Computed values

| Formula | Symmetry | Method | Electron density-of-states effective mass [m0] | Hole DOS mass [m0] | Minimum energy separation to the next conduction band for states near the CBM [eV] | Minimum directional electron effective mass [m0] | Electron effective mass in the heaviest direction [m0] | Splitting between the spin-up and spin-down conduction band minima [eV] |
|---|---|---|---|---|---|---|---|---|
| PbNd2Si2S8 | Cc | r2SCAN | 0.97 | 4.42 | 0.13 | 0.50 | 2.53 | 0.00 |